{"formula": "Cs2YbBrCl3", "sg": "Cmcm, #63", "xc": "r2SCAN meta-GGA", "enthalpy of formation [eV per atom]": -2.54}
{"formula": "C6H4N2S4", "sg": "P2_1/c, #14", "xc": "rVV10", "mass density [g cm⁻³]": 1.869, "average distance from each atom to its closest neighbor [angstrom]": 1.319, "b lattice parameter [angstrom]": 6.610, "conventional-cell β [deg]": 110.0, "mean first-shell distance at the S site [angstrom]": 1.685}
{"formula": "Zn2CdTe3", "sg": "Cmc2_1, #36", "xc": "DFT (PBEsol)", "enthalpy of formation [eV per atom]": -0.39}
{"formula": "AgAuCu4", "sg": "C2/m, #12", "case": "uniaxial [010] strain of -1.5%, laterally clamped", "xc": "r2SCAN meta-GGA", "average distance from each atom to its closest neighbor [angstrom]": 2.577, "shortest bond length from Cu to its first coordination sphere [angstrom]": 2.553, "maximum first-shell bond length around copper [angstrom]": 2.855}
{"formula": "Ca2LaBiO6", "sg": "C2/m, #12", "xc": "HSE06 hybrid DFT", "calculated smallest direct gap [eV]": 3.284}
{"formula": "Rb2PdH6", "sg": "Fm-3m, #225", "case": "-1% equibiaxial strain in (001)", "xc": "HSE06 hybrid DFT", "mean atomic volume [Å³/atom]": 17.3}
{"formula": "CuVAl", "sg": "I4mm, #107", "xc": "HSE06 hybrid DFT", "calculated E_gap [eV]": 0.00}
{"formula": "CdScAu", "sg": "P-62m, #189", "xc": "r2SCAN meta-GGA", "mean atomic volume [Å³/atom]": 20.0}
{"formula": "C4OS5", "sg": "Pc", "case": "at 4 GPa", "xc": "DFT-LDA", "electron band mass [m₀]": 1.29}
{"formula": "ordered CsRbHgP0.5As0.5", "sg": "Pm, #6", "xc": "r2SCAN meta-GGA", "density of states within about 0.2 eV of the Fermi energy [states/eV per atom]": 0.159}
{"formula": "Hf2Mo2TiO10", "sg": "R3m, #160", "xc": "r2SCAN meta-GGA", "electron band mass [m₀]": 3.68}
{"formula": "CaPdSn2", "sg": "Cmcm, #63", "xc": "r2SCAN meta-GGA", "density of states within about 0.2 eV of the Fermi energy [states/eV per atom]": 0.325}